r2SCAN with a full core hole predicts that an O atom (neighbours Zn at 1.91 Å (which has 4 O), Zn at 1.91 Å (4 O), Zn at 1.94 Å (4 O), Zn at 2.05 Å (5 O)) in amorphous oxide of In and Zn in the atomic ratio 1:3 (pristine, quenched model 4, 1 eV broadening, energies calibrated against the measured ZnO peak) (remark: such values missed their lab check; a learned potential made the glass) has an onset of the O K-edge absorption (where the cross-section reaches 0.25 Mb) of 532.49 eV, a centroid of the O K-edge absorption (over 528 to 548 eV) of 538.79 eV, a peak energy of the O K-edge absorption (1st of 3 peaks) of 534.7 eV, a peak energy of the O K-edge absorption (2nd of 3 peaks) of 536.6 eV and a peak energy of the O K-edge absorption (3rd of 3 peaks) of 543.1 eV. LAK with a full core hole on r2SCAN geometries predicts that an O atom (neighbours Ga at 1.90 Å (which has 5 O), Ga at 1.91 Å (5 O), In at 2.16 Å (6 O), In at 2.26 Å (6 O)) in amorphous InGaZnO4 (defect-free, quenched sample 8, 1 eV broadening, energy scale calibrated to ZnO's measured peak) (remark: such values missed their lab check; a learned potential made the glass) has an onset of the O K-edge absorption (where the cross-section reaches 0.25 Mb) of 532.43 eV, a centroid of the O K-edge absorption (over 528 to 548 eV) of 539.18 eV, a peak energy of the O K-edge absorption (1st of 2 peaks) of 534.2 eV and a peak energy of the O K-edge absorption (2nd of 2 peaks) of 540.7 eV. r2SCAN with a full core hole gives an O atom (neighbours In at 2.09 Å (which has 5 O), In at 2.17 Å (5 O), In at 2.19 Å (5 O); 2.44 Å from the defect) at an O vacancy (charge +2; the missing O was bonded to 4 In; nearest metals In at 2.3 Å, In at 2.4 Å, In at 2.5 Å, In at 2.6 Å and In at 3.6 Å) in a-InGaZnO (In:Ga:Zn = 3:1:1) (spectral broadening 1 eV, measured ZnO peak used as the energy calibration standard) (remark: such values missed their lab check; a learned potential made the glass) an onset of the O K-edge absorption (where the cross-section reaches 0.25 Mb) of 530.99 eV, a centroid of the O K-edge absorption (over 528 to 548 eV) of 537.80 eV, a peak energy of the O K-edge absorption (1st of 3 peaks) of 532.3 eV, a peak energy of the O K-edge absorption (2nd of 3 peaks) of 536.5 eV and a peak energy of the O K-edge absorption (3rd of 3 peaks) of 545.1 eV. LAK with a full core hole on r2SCAN geometries predicts that an O atom (neighbours Ga at 1.87 Å (which has 5 O), In at 2.10 Å (6 O), In at 2.10 Å (5 O); 2.39 Å from the defect) at an O vacancy (charge +2; the missing O was bonded to 3 In and 1 Zn; nearest metals In at 2.4 Å, In at 2.4 Å, In at 2.5 Å, Zn at 2.5 Å and Zn at 3.2 Å) in amorphous In-Ga-Zn oxide (In:Ga:Zn = 4:1:1) (1 eV broadening, energy scale calibrated to ZnO's measured peak) (remark: such values missed their lab check; a learned potential made the glass) has an onset of the O K-edge absorption (where the cross-section reaches 0.25 Mb) of 532.04 eV, a centroid of the O K-edge absorption (over 528 to 548 eV) of 538.69 eV, a peak energy of the O K-edge absorption (1st of 4 peaks) of 534.1 eV, a peak energy of the O K-edge absorption (2nd of 4 peaks) of 536.4 eV, a peak energy of the O K-edge absorption (3rd of 4 peaks) of 539.4 eV and a peak energy of the O K-edge absorption (4th of 4 peaks) of 546.6 eV. LAK with a full core hole on r2SCAN geometries gives an O atom (neighbours Zn at 1.93 Å (which has 4 O), In at 2.04 Å (5 O), In at 2.20 Å (6 O)) in a-InGaZnO (In:Ga:Zn = 1:2:1) (pristine, quenched model 1, 1 eV broadening, energies calibrated against the measured ZnO peak) (remark: such values missed their lab check; a learned potential made the glass) an onset of the O K-edge absorption (where the cross-section reaches 0.25 Mb) of 531.00 eV, a centroid of the O K-edge absorption (over 528 to 548 eV) of 538.11 eV, a peak energy of the O K-edge absorption (1st of 2 peaks) of 533.6 eV and a peak energy of the O K-edge absorption (2nd of 2 peaks) of 538.8 eV. LAK with a full core hole on r2SCAN geometries gives an O atom (of a hydroxyl; neighbours In at 2.23 Å (which has 6 O), In at 2.25 Å (6 O), In at 2.36 Å (6 O); H at 0.989 Å; 0.99 Å from the defect) at interstitial H (charge +1; as a hydroxyl; nearest metals In at 2.6 Å, In at 2.7 Å, In at 2.8 Å, In at 2.9 Å and In at 3.0 Å) in amorphous oxide of In and Ga in the atomic ratio 3:1 (spectral broadening 1 eV, measured ZnO peak used as the energy calibration standard) (remark: such values missed their lab check; a learned potential made the glass; includes a lasting rearrangement of the glass) an onset of the O K-edge absorption (where the cross-section reaches 0.25 Mb) of 533.16 eV, a centroid of the O K-edge absorption (over 528 to 548 eV) of 539.34 eV and a peak energy of the O K-edge absorption (the only peak) of 538.9 eV. r2SCAN with a full core hole gives an O atom (of a hydroxyl; neighbours In at 2.16 Å (which has 6 O), Zn at 2.16 Å (5 O), Zn at 2.18 Å (5 O); H at 0.966 Å; 0.97 Å from the defect) at interstitial H (charge +1; as a hydroxyl; nearest metals Zn at 2.6 Å, Zn at 2.6 Å, In at 2.6 Å, Zn at 2.8 Å and Zn at 2.8 Å) in a-InGaZnO (In:Ga:Zn = 5:1:6) (spectral broadening 1 eV, measured ZnO peak used as the energy calibration standard) (remark: such values missed their lab check; a learned potential made the glass; includes a lasting rearrangement of the glass) an onset of the O K-edge absorption (where the cross-section reaches 0.25 Mb) of 532.88 eV, a centroid of the O K-edge absorption (over 528 to 548 eV) of 539.37 eV, a peak energy of the O K-edge absorption (1st of 2 peaks) of 535.0 eV and a peak energy of the O K-edge absorption (2nd of 2 peaks) of 538.5 eV. LAK with a full core hole on r2SCAN geometries predicts that an O atom (neighbours Zn at 1.93 Å (which has 4 O), Zn at 2.06 Å (4 O), Zn at 2.07 Å (4 O), In at 2.18 Å (5 O); 2.58 Å from the defect) at an O vacancy (charge +2; the missing O was bonded to 2 In and 2 Zn; nearest metals In at 2.2 Å, Zn at 2.3 Å, Zn at 2.4 Å, In at 2.5 Å and In at 3.4 Å) in a-InGaZnO (In:Ga:Zn = 4:2:3) (spectral broadening 1 eV, measured ZnO peak used as the energy calibration standard) (remark: such values missed their lab check; a learned potential made the glass) has an onset of the O K-edge absorption (where the cross-section reaches 0.25 Mb) of 531.53 eV, a centroid of the O K-edge absorption (over 528 to 548 eV) of 538.35 eV, a peak energy of the O K-edge absorption (1st of 2 peaks) of 534.3 eV and a peak energy of the O K-edge absorption (2nd of 2 peaks) of 537.0 eV. r2SCAN with a full core hole gives an O atom (neighbours In at 2.13 Å (which has 5 O), In at 2.16 Å (5 O), In at 2.28 Å (6 O), In at 2.42 Å (5 O); 2.72 Å from the defect) at an O vacancy (charge 0; the missing O was bonded to 4 In; nearest metals In at 1.9 Å, In at 2.1 Å, In at 2.3 Å, In at 2.3 Å and In at 3.4 Å) in a-InGaZnO (In:Ga:Zn = 10:1:1) (spectral broadening 1 eV, measured ZnO peak used as the energy calibration standard) (remark: such values missed their lab check; a learned potential made the glass) an onset of the O K-edge absorption (where the cross-section reaches 0.25 Mb) of 530.96 eV, a centroid of the O K-edge absorption (over 528 to 548 eV) of 538.02 eV, a peak energy of the O K-edge absorption (1st of 3 peaks) of 532.1 eV, a peak energy of the O K-edge absorption (2nd of 3 peaks) of 538.6 eV and a peak energy of the O K-edge absorption (3rd of 3 peaks) of 545.9 eV. LAK with a full core hole on r2SCAN geometries predicts that an O atom (neighbours Ga at 1.83 Å (which has 4 O), Ga at 1.87 Å (4 O), In at 2.30 Å (6 O)) in amorphous In-Ga-Zn oxide (In:Ga:Zn = 1:3:2) (defect-free, quenched sample 3, 1 eV broadening, energy scale calibrated to ZnO's measured peak) (remark: such values missed their lab check; a learned potential made the glass) has an onset of the O K-edge absorption (where the cross-section reaches 0.25 Mb) of 532.46 eV, a centroid of the O K-edge absorption (over 528 to 548 eV) of 538.51 eV, a peak energy of the O K-edge absorption (1st of 3 peaks) of 534.8 eV, a peak energy of the O K-edge absorption (2nd of 3 peaks) of 537.6 eV and a peak energy of the O K-edge absorption (3rd of 3 peaks) of 540.6 eV. r2SCAN with a full core hole gives an O atom (neighbours Ga at 1.92 Å (which has 5 O), Zn at 1.96 Å (4 O), Zn at 1.97 Å (5 O), Zn at 2.09 Å (5 O)) in amorphous In-Ga-Zn oxide (In:Ga:Zn = 1:3:6) (defect-free, quenched sample 2, 1 eV broadening, energy scale calibrated to ZnO's measured peak) (remark: such values missed their lab check; a learned potential made the glass) an onset of the O K-edge absorption (where the cross-section reaches 0.25 Mb) of 532.01 eV, a centroid of the O K-edge absorption (over 528 to 548 eV) of 538.84 eV, a peak energy of the O K-edge absorption (1st of 4 peaks) of 534.4 eV, a peak energy of the O K-edge absorption (2nd of 4 peaks) of 536.6 eV, a peak energy of the O K-edge absorption (3rd of 4 peaks) of 542.4 eV and a peak energy of the O K-edge absorption (4th of 4 peaks) of 546.6 eV. r2SCAN with a full core hole gives an O atom (neighbours Zn at 2.00 Å (which has 4 O), In at 2.15 Å (5 O), In at 2.19 Å (5 O), In at 2.20 Å (6 O)) in a-InGaZnO (In:Ga:Zn = 3:1:2) (pristine, quenched model 2, 1 eV broadening, energies calibrated against the measured ZnO peak) (remark: such values missed their lab check; a learned potential made the glass) an onset of the O K-edge absorption (where the cross-section reaches 0.25 Mb) of 531.93 eV, a centroid of the O K-edge absorption (over 528 to 548 eV) of 538.29 eV, a peak energy of the O K-edge absorption (1st of 2 peaks) of 534.0 eV and a peak energy of the O K-edge absorption (2nd of 2 peaks) of 538.0 eV. r2SCAN with half a core hole gives an O atom (neighbours Ga at 1.92 Å (which has 5 O), In at 2.15 Å (6 O), In at 2.22 Å (6 O), In at 2.28 Å (6 O)) in amorphous oxide of In and Ga in the atomic ratio 1:1 (pristine, quenched model 1, 1 eV broadening, energies calibrated against the measured ZnO peak) (remark: such values missed their lab check; a learned potential made the glass) an onset of the O K-edge absorption (where the cross-section reaches 0.25 Mb) of 531.62 eV, a centroid of the O K-edge absorption (over 528 to 548 eV) of 538.82 eV, a peak energy of the O K-edge absorption (1st of 3 peaks) of 533.4 eV, a peak energy of the O K-edge absorption (2nd of 3 peaks) of 536.0 eV and a peak energy of the O K-edge absorption (3rd of 3 peaks) of 539.5 eV. r2SCAN with a full core hole gives an O atom (neighbours Zn at 1.87 Å (which has 4 O), Zn at 1.91 Å (4 O), In at 2.00 Å (5 O)) in amorphous oxide of In and Zn in the atomic ratio 1:1 (pristine, quenched model 1, 1 eV broadening, energies calibrated against the measured ZnO peak) (remark: such values missed their lab check; a learned potential made the glass) an onset of the O K-edge absorption (where the cross-section reaches 0.25 Mb) of 531.38 eV, a centroid of the O K-edge absorption (over 528 to 548 eV) of 538.63 eV, a peak energy of the O K-edge absorption (1st of 4 peaks) of 533.5 eV, a peak energy of the O K-edge absorption (2nd of 4 peaks) of 535.4 eV, a peak energy of the O K-edge absorption (3rd of 4 peaks) of 537.8 eV and a peak energy of the O K-edge absorption (4th of 4 peaks) of 540.5 eV. LAK with a full core hole on r2SCAN geometries predicts that an O atom (neighbours In at 2.02 Å (which has 5 O), In at 2.14 Å (6 O), In at 2.14 Å (6 O)) in amorphous In-Ga-Zn oxide (In:Ga:Zn = 2:1:1) (defect-free, quenched sample 2, 1 eV broadening, energy scale calibrated to ZnO's measured peak) (remark: such values missed their lab check; a learned potential made the glass) has an onset of the O K-edge absorption (where the cross-section reaches 0.25 Mb) of 530.92 eV, a centroid of the O K-edge absorption (over 528 to 548 eV) of 538.10 eV, a peak energy of the O K-edge absorption (1st of 4 peaks) of 533.2 eV, a peak energy of the O K-edge absorption (2nd of 4 peaks) of 535.1 eV, a peak energy of the O K-edge absorption (3rd of 4 peaks) of 537.6 eV and a peak energy of the O K-edge absorption (4th of 4 peaks) of 543.6 eV.